{"compound": "C", "system": "sheet, two layers, parallel, C over a hollow", "method": "DFT (LDA)", "remark": "doubtful", "work function [eV]": 4.67}